Computed values

A recoiling Al atom in AlAs (space group F-43m) (bonded to 4 As, 144-atom cell at 0 K, kicked about 3° off [111], 3° from pointing at a bonded neighbour, on a line that passes 0.1 Å from the As atom 2.5 Å ahead, one trajectory after a recoil of 24.8 eV) was studied in r2SCAN molecular dynamics, where its ΔE_pot at 37.09 fs (relative to the pristine crystal) equals 6.03 eV, its ΔE_pot at 54.31 fs (relative to the pristine crystal) equals 10.43 eV, its ΔE_pot at 81.99 fs (relative to the pristine crystal) equals 15.35 eV, its ΔE_pot at 122.46 fs (relative to the pristine crystal) equals 18.32 eV, its ΔE_pot at 180.34 fs (relative to the pristine crystal) equals 18.15 eV and its ΔE_pot at 272.87 fs (relative to the pristine crystal) equals 17.53 eV.